First-principles data

formula; symmetry; case; theory; remark; lowest optical phonon at the zone centre (negative if imaginary) [cm⁻¹]
triclinic C18H14O2S2; P-1; -; r²SCAN+D3(BJ); -; 52.28
hexagonal Ni2Mo; P6_3/mmc; -; SevenNet-0 (machine-learned potential); -; 59.23
tetragonal YFeB; P4/nmm; -; PET-OMat-S (machine-learned potential); -; 114.0
hexagonal Al2CuAgO4; P-6m2; -; MACE-MPA-0 (machine-learned potential); -; 70.30
monoclinic Pb2SiGe2; Cm; -; PET-OMAD-S (machine-learned potential); -; 17.37
tetragonal RbCuSi2; P4_2/mmc; -; BEEF-vdW; -; -53.85
tetragonal TiNbSb; P4/nmm; -; PBEsol; -; 102.2
triclinic ScPS2Se2; P1; -; PET-OMat-S (machine-learned potential); -; 44.50
triclinic C10H2F4O2S; P-1; pressure: 2 GPa; rVV10; -; 64.26
monoclinic Na2MgSnSSe3; Cm; -; PET-OMAD-S (machine-learned potential); -; 46.44
VMnCoNi; Pmmm; -; MACE-MPA-0 (machine-learned potential); -; 158.1
Co3Ni5; Pmm2; -; SevenNet-0 (machine-learned potential); -; 91.77
trigonal Mo2W2S7Te; P3m1; -; GFN1-xTB (tight binding); doubtful: it relaxed to a cell whose proportions differ from the given one's by over 8%; 14.84
tetragonal Fe2PtNi9; P4/mmm; -; EAM (force field); -; 91.67
tetragonal Nb2Rh2GaBi; I-42d; -; PBEsol; -; 83.49
monoclinic C28H18N2O2; P2_1/c; pressure: 6 GPa; rVV10; -; 25.99
monoclinic PdCu6Al7; P2/m; -; PBEsol; -; 55.64
rhombohedral FeZnTi2O6; R3; -; PET-OMat-S (machine-learned potential); -; 126.3
bixbyite manganic oxide; Ia-3; -; PBEsol; -; 115.9
orthorhombic AlGa; Cmcm; -; HSE06; doubtful: it relaxed to a cell whose proportions differ from the given one's by over 8%; -65.61
tetragonal Nb2FeZn; P4/mmm; -; PBEsol; -; 138.1
orthorhombic LaZrAgN; Cmcm; -; PET-MAD-S 1.6 (machine-learned potential); -; 57.14
ScTl3C3; P63/mmc; -; PBEsol; -; -172.0
V2Pt3; Cmcm; -; PET-OMat-S (machine-learned potential); -; 84.34